DFT results

crystal, method, ΔE vs. initial structure [eV]
"Si: the Si(001) surface with 1 B and 2 Ga added, structure abf0f1", r2SCAN meta-GGA, -3.54